compound & symmetry & case & functional & inversion energy by r2SCAN (negative if inverted) [eV] \\
\hline
Li$_{2}$InAs & Fm$\bar{3}$m, cubic & - & r²SCAN with spin-orbit coupling & -1.01 \\
TlOBr & Pmmn, orthorhombic & - & r²SCAN with spin-orbit coupling & 1.08 \\
BaMgGe & P4/nmm, tetragonal & - & r²SCAN with spin-orbit coupling & -0.47 \\
CaMg$_{2}$Bi$_{2}$ & P$\bar{3}$m1, trigonal & - & r²SCAN with spin-orbit coupling & 0.64 \\
KSnSb & R-3m & - & r²SCAN with spin-orbit coupling & 0.63 \\
CaMn$_{2}$Sb$_{2}$ & P$\bar{3}$m1, trigonal & spins: c & r²SCAN with spin-orbit coupling & 1.03 \\
actinium nitride & Fm$\bar{3}$m, cubic & - & r²SCAN with spin-orbit coupling & -0.24 \\
BiInTe & R$\bar{3}$m, rhombohedral & - & r²SCAN with spin-orbit coupling & -0.84 \\